MoRh6Ga [P4/mmm]; DFT-r2SCAN; CIELAB lightness L* 88; a* -2; CIE b* 1; chroma C* 2
LaCr2C2 [I4/mmm]; DFT-r2SCAN; CIELAB lightness L* 75; a* 5; CIE b* 12; chroma C* 13
Sr2RhAs [Amm2]; r2SCAN+rVV10; CIELAB lightness L* 74; a* -2; CIE b* 7; chroma C* 7
HfCo2Ga3 [P6/mmm]; DFT-r2SCAN; CIELAB lightness L* 73; a* 5; CIE b* 4; chroma C* 7
TaNiIrPt [I-4m2]; DFT-r2SCAN; CIELAB lightness L* 76; a* 1; CIE b* -6; chroma C* 6
La2Ag5Zn5 [Pmmm]; DFT-r2SCAN; CIELAB lightness L* 85; a* -2; CIE b* 11; chroma C* 11
Sr3Rh2Zn4 [C2/m]; DFT-r2SCAN; CIELAB lightness L* 79; a* -1; CIE b* -2; chroma C* 2
VAl14 [P42/mnm]; DFT-r2SCAN; CIELAB lightness L* 91; a* 0.00; CIE b* -2; chroma C* 2
Pt3Te2 [C2/c]; DFT-r2SCAN; CIELAB lightness L* 79; a* 1; CIE b* 4; chroma C* 4
Sc3TiCu2 [P4mm]; DFT-r2SCAN; CIELAB lightness L* 76; a* 3; CIE b* 8; chroma C* 9
PbLa3I3 [I4132]; r2SCAN+rVV10; CIELAB lightness L* 58; a* -3; CIE b* 3; chroma C* 5
MnCuAu2 [P4/mmm]; DFT-r2SCAN; CIELAB lightness L* 78; a* 3; CIE b* 10; chroma C* 10
Mg2Ru5SiP2 [P4/mbm]; DFT-r2SCAN; CIELAB lightness L* 72; a* -4; CIE b* -1; chroma C* 4
BaNi2In [R-3m]; DFT-r2SCAN; CIELAB lightness L* 75; a* 3; CIE b* -4; chroma C* 5
Sc2MgAg [P4/mmm]; DFT-r2SCAN; CIELAB lightness L* 77; a* 0.00; CIE b* 1; chroma C* 1
Er2Pd2In [P4/mbm]; DFT-r2SCAN; CIELAB lightness L* 76; a* 3; CIE b* 1; chroma C* 3
CaInGa6 [Pmm2]; DFT-r2SCAN; CIELAB lightness L* 90; a* -1; CIE b* 2; chroma C* 2
Hf2Zn3Ga [Pmm2]; DFT-r2SCAN; CIELAB lightness L* 75; a* 0.00; CIE b* 5; chroma C* 5
BaNiSi [P213]; DFT-r2SCAN; CIELAB lightness L* 79; a* -2; CIE b* 5; chroma C* 5
Ti2WPt [P4/mmm]; DFT-r2SCAN; CIELAB lightness L* 82; a* 0.00; CIE b* 6; chroma C* 6
Fe4Co [I4/mmm]; DFT-r2SCAN; CIELAB lightness L* 78; a* 1; CIE b* 2; chroma C* 2
Sc2Ni3Si [P63/mmc]; DFT-r2SCAN; CIELAB lightness L* 79; a* -2; CIE b* 1; chroma C* 2
Ba2Pt6SnAs [C2/m]; DFT-r2SCAN; CIELAB lightness L* 78; a* -1; CIE b* 2; chroma C* 2
LaRhAl11 [C2/m]; DFT-r2SCAN; CIELAB lightness L* 88; a* 1; CIE b* 3; chroma C* 3
Ca2RhSb2 [C2/m]; r2SCAN+rVV10; CIELAB lightness L* 69; a* -4; CIE b* 2; chroma C* 5
Sm9Sb5O5 [P4/n]; DFT-r2SCAN; CIELAB lightness L* 66; a* -4; CIE b* 0.00; chroma C* 4
TiRuP [P-62m]; DFT-r2SCAN; CIELAB lightness L* 78; a* -1; CIE b* 1; chroma C* 2
Rh2MnIn [Fm-3m]; DFT-r2SCAN; CIELAB lightness L* 77; a* 0.00; CIE b* 2; chroma C* 2
Hf5PdSn3 [P63/mcm]; DFT-r2SCAN; CIELAB lightness L* 75; a* 1; CIE b* 2; chroma C* 2
Ta7Nb5 [Cmmm]; DFT-r2SCAN; CIELAB lightness L* 72; a* 5; CIE b* -4; chroma C* 6
La2Au3Sn [Pmm2]; DFT-r2SCAN; CIELAB lightness L* 74; a* 0.00; CIE b* 4; chroma C* 4
Sc3Ni2PdSn3 [P-62m]; DFT-r2SCAN; CIELAB lightness L* 78; a* -3; CIE b* 2; chroma C* 4